Simulation summary

ordered PdSi0.25Ge0.75 [#6]
functional: DFT-PBE
remark: doubtful: it includes the strain energy of another functional's geometry
ΔE_mix vs. Pnma PdGe and Pnma PdSi: 4.534 meV/atom